{"formula": "MoSTe", "sg": "P3m1", "case": "P substituting for Te (site 3 of 4), 1 in 12", "xc": "MACE-MPA-0+D3(BJ) (machine-learned potential)", "substitution energy [eV]": -0.11}
{"formula": "MgZn2Se3(11-20)", "sg": "P3m1", "case": "slab thickness = 4.1 Å", "xc": "HSE06", "valence band maximum below the vacuum level [eV]": 6.55}